Calculated properties

Within r²SCAN, BaSrTaNbO6 [F-43m] (remark: doubtful: the cell and its end members may not have kept one structure) is found to have a mixing energy relative to Ba2TaNbO6 and Sr2TaNbO6 in the Fm-3m structure of 3.862 meV atom⁻¹.